{"compound": "zinc-blende ZnSe", "space_group": "F-43m", "lab value": "formation enthalpy = -157.8 kJ/mol (α, 298.15 K, second-law evaluation, uncertainty 13, torsion-effusion vapour pressure)", "method": "PBE+D3", "formation energy from the elements [eV per atom]": -0.70}
{"compound": "V3NbN4", "space_group": "#221", "method": "r²SCAN", "formation energy from the elements [eV per atom]": -1.11}
{"compound": "HfMoSi", "space_group": "#156", "method": "GGA-PBEsol", "formation energy from the elements [eV per atom]": -0.12}
{"compound": "Al2NP", "space_group": "#156", "method": "GGA-PBE", "formation energy from the elements [eV per atom]": -0.68}
{"compound": "VTaCP", "space_group": "#187", "method": "GGA-PBEsol", "formation energy from the elements [eV per atom]": 0.03}
{"compound": "MgZnO2", "space_group": "I-42d", "method": "SevenNet-0 (machine-learned potential)", "formation energy from the elements [eV per atom]": -2.06}
{"compound": "ordered In0.25Ga0.75P", "space_group": "#115", "method": "PET-OMat-S (machine-learned potential)", "formation energy from the elements [eV per atom]": -0.36}
{"compound": "AlNbCO", "space_group": "#156", "method": "GGA-PBEsol", "formation energy from the elements [eV per atom]": -0.88}
{"compound": "rock-salt AgBr", "space_group": "Fm-3m", "lab value": "formation enthalpy = -99.5 kJ/mol (cubic, 293 K)", "method": "GGA-PBEsol", "formation energy from the elements [eV per atom]": -0.38}
{"compound": "TaVMoC2", "space_group": "#160", "method": "PET-OMat-S (machine-learned potential)", "formation energy from the elements [eV per atom]": -0.43}
{"compound": "Mg2SiO4", "space_group": "Fd-3m", "lab value": "formation enthalpy = -2127 kJ/mol (ringwoodite, 298 K)", "method": "GGA-PBEsol", "formation energy from the elements [eV per atom]": -2.88}
{"compound": "K4ZnAs2", "space_group": "#166", "method": "GGA-PBE", "formation energy from the elements [eV per atom]": -0.46}